Calculated properties

Task: estimate the DFT-PBEsol result for a scheelite-type EuVO4(001) slab (11.3 Å film).
Answer: E_surf 0.66 J m-2

Task: estimate the DFT-r2SCAN result for the (001) surface of ScZr8 in I4/mmm (6.6 Å film).
Answer: E_surf 1.48 J m-2

Q: What does HSE06+D3 give for a two-dimensional (2D) nanosheet of MnS6F2 in C2/m (1 layer) (remark: not the ground state)?
A: The net spin moment is 0.56 Bohr magnetons per atom.

Task: estimate the HSE06+D3 result for La4H3FCl8 in Imm2.
Answer: mean atomic volume 23.6 Å3/atom

Task: estimate the DFT-r2SCAN result for ferroelectric orthorhombic HfO2.
Answer: median of the optical transition energies 9.829 eV

Q: What does DFT-HSE06 give for O_As (site 2 of 3) in In6PAs5 in R3 (1 in 20) (remark: doubtful)?
A: The net magnetic moment of the simulation cell (spin only) is 1 μB.

Q: What does vdW-DF-C09 give for a neutral Ti-on-V antisite in Hf2TiV2S10 in P-3m1 (45-atom cell)?
A: The DOS near E_F (about ±0.4 eV) is 0.351 states/eV per atom, the spin polarization near the Fermi level is 60.53 %, the net magnetic moment of the simulation cell (spin only) is 5.027 μB and the largest atomic spin magnetic moment is 1.210 μB.

Q: What does DFT-HSE06 give for CoPt2Ni4 in C2/m?
A: The calculated E_gap is 0.00 eV.

Task: estimate the DFT (LDA) result for RbAgS3 in C2/c.
Answer: hole effective mass m_h* harmonically averaged over directions 2.154 m0

Task: estimate the r²SCAN+D4 result for a neutral Cl vacancy in Na2H4AlO4Cl in P4/nmm (48-atom cell).
Answer: net magnetic moment of the simulation cell (spin only) 1 μB and largest atomic spin magnetic moment 0.019 μB

Q: What does WC give for Li2Cd2Ag in P4/m (remark: doubtful: it includes the strain energy of another functional's geometry)?
A: The ΔH_f is -0.25 eV per atom.

Q: What does r²SCAN+D3(BJ) give for InAl2GaAs2Sb2 in Cm (remark: doubtful: it includes the strain energy of another functional's geometry)?
A: The ΔE_mix vs. Cm InAl3As2Sb2 and Cm InGa3As2Sb2 is -8.843 meV per atom.

Q: What does DFT-r2SCAN give for Sc3Cu2In in P4/mmm?
A: The lattice parameter along the a axis is 3.286 Å, the lattice parameter c is 10.47 Å, the density ρ is 5.537 g cm⁻³, the avg. NN distance r_NN is 2.856 Å and the average distance d_avg from In to the 14 nearest atoms is 3.232 Å.

Q: What does DFT-r2SCAN give for a BaSr(10-10) slab in P-3m1 (3.7 Å film)?
A: The E_surf is 0.38 J m-2.

Task: estimate the r²SCAN+SOC result for neutral Va_Zn (site 2 of 3) in Ba2Au3Zn4Ge in P-4m2 (30-atom cell, from the pure elements) (remark: doubtful: it includes the strain energy of another functional's geometry).
Answer: defect formation enthalpy ΔH_f 0.69 eV

Q: What does r²SCAN+D3(BJ) give for an Ag2HgGeSe4(100) slab in I-42m (5.9 Å film)?
A: The E_surf is 0.52 J m-2.

Q: What does N12 give for a BaCaTe4(100) slab in P4/nbm (6.9 Å film)?
A: The calculated min. direct gap is 1.247 eV.

Q: What does SevenNet-0 (machine-learned potential) give for MgLaYAg in P4mm?
A: The frequency of the lowest Γ-point optical mode (negative values denote imaginary frequencies) is 49.01 cm^-1.

Q: What does GFN1-xTB (tight binding) give for Al_Ti in Ti3Se4 in P6_3/m (1 in 12)?
A: The DOS near E_F (about ±0.4 eV) is 2.616 states/eV per atom.

Task: estimate the DFT-PBEsol result for neutral Va_Ru (4-fold site) in V2Ru3In in P4/mmm (24-atom cell).
Answer: mean outward relaxation of the nearest neighbours around the defect -0.077 Å and largest atomic shift in the host crystal 0.144 Å

Task: estimate the MACE-MPA-0 (machine-learned potential) result for an IrCo2Ga(110) slab in F-43m (4.1 Å film).
Answer: E_surf 1.63 J m-2

Q: What does r²SCAN+SOC give for a ZrPdAg(110) slab in I4mm (7.4 Å film)?
A: The E_surf is 1.48 J m-2.

Q: What does HISS+SOC give for a (110) film of MgIrZn (about 9 Å thick)?
A: The electron work function is 4.37 eV.

Q: What does TM give for NbTi3O8 in Pmm2?
A: The DOS near E_F (about ±0.4 eV) is 0.490 states/eV per atom.